Computed values

With BEEF-vdW, we obtain for tetragonal Mn₄PdPt₃ in I4/mmm (species: F2, start: crystal) an energy given off on taking up F2 of 7.25 eV per molecule and a mass that the first step takes up as F2 of 1.7 %.